First-principles data

At the r²SCAN level, Al4TiSnO10 in Amm2 (remark: without LO-TO splitting) shows a highest zone-center phonon of 884 cm⁻¹.

According to GFN1-xTB (tight binding), AgCu₈ in #139 (remark: without LO-TO splitting) has a highest zone-center phonon of 155 cm⁻¹.

According to r²SCAN, MgTiCu₄ in #65 (remark: without LO-TO splitting) has a highest zone-center phonon of 317 cm⁻¹.

At the PET-OMat-S (machine-learned potential) level, Heusler FeCo₂Ge in #225 (remark: without LO-TO splitting) shows a highest zone-center phonon of 234 cm⁻¹.